Compound	Symmetry	Case	Theory	Adsorption energy of whole NH3 in r2SCAN [eV]
GeMgMn	P4/nmm	(001)-oriented surface	DFT-r2SCAN	-1.03
GaNi2Sc	Fm-3m	(110)-oriented surface	DFT-r2SCAN	-1.10
Mg6PrSi2	P4/mmm	(112)-oriented surface	DFT-r2SCAN	-0.91
AsSc4Te3	Cmmm	(201)-oriented surface	DFT-r2SCAN	-1.03
Mg2MnGa3	Cmcm	(110) surface	DFT-r2SCAN	-0.89
half-Heusler HfCoBi	F-43m	(110) surface	DFT-r2SCAN	-1.27
CrB-type SiSr	Cmcm	(010)-oriented surface	DFT-r2SCAN	-0.63
In3Zr	I4/mmm	(114)-oriented surface	DFT-r2SCAN	-1.19
BaIn4	I4/mmm	(100)-oriented surface	DFT-r2SCAN	-0.70
C40 Ge2Nb	-	(11-21)-oriented surface	DFT-r2SCAN	-1.33
CaNiIn4	Cmcm	(112) surface	DFT-r2SCAN	-0.90
C2Co3Cr3Ta6	Imm2	(101)-oriented surface	DFT-r2SCAN	-1.40
Sc5Te8	C2/m	(20-1)-oriented surface	DFT-r2SCAN	-1.55
AsGaSr	Pnma	(210)-oriented surface	DFT-r2SCAN	-0.80
Ba6Ga2O	P21/c	(10-4)-oriented surface	DFT-r2SCAN	-0.61
Co2Dy2I	P63/mmc	(0001)-oriented surface	DFT-r2SCAN	-0.84
GeSb3Se6	R3	(0001) surface	DFT-r2SCAN	-0.32
Ge3HoNi	Cmmm	(010)-oriented surface	DFT-r2SCAN	-1.00
Ga3ZnZr2	Cm	(31-1)-oriented surface	DFT-r2SCAN	-1.20
K2Mo3Se18	P21	(100)-oriented surface	DFT-r2SCAN	-0.52
N3Y2Zr	I4/mmm	(001)-oriented surface	DFT-r2SCAN	-0.78
Ca2AgGa	Amm2	(001) surface	DFT-r2SCAN	-0.76
OSc	Pmmn	(031)-oriented surface	DFT-r2SCAN	-1.11
Hf2SiAs3	P-4m2	(001) surface	DFT-r2SCAN	-0.65